DFT results

formula; space group; method; theoretical E_gap [eV]
Al2 As4 Ga3 P1; R3m; PBEsol; 1.0